Simulation summary

Q: What does TASK on r2SCAN geometries give for 4H-SiC (P63mc) with Tl on 6.25% of the Si sites (3.0×10²¹ cm⁻³) (periodic array of neutral dopants, site beside 4 C (hexagonal), at the undoped r2SCAN lattice, site symmetry 3m, no spin-orbit coupling) (remark: not checked against measurements; another form is close in energy, and other methods may prefer it; its carriers are neither clearly free nor bound; the valence band edge is ill-defined)?
A: The computed centre of gravity of the majority-spin impurity band in the band gap above the top of the valence band is 0.27 eV, the computed minimum energy E_min of the impurity-derived majority-spin gap states (vs. VBM) is -0.37 eV, the computed top of the majority-spin in-gap impurity band relative to the VBM is 0.65 eV, the proportion of majority-spin in-gap impurity band states occupied by electrons is 76 %, the Tl contribution to the majority-spin impurity band in the band gap is 20 % and the weight on the first coordination shell of Tl of the majority-spin impurity band (IB) within the bandgap is 53 %.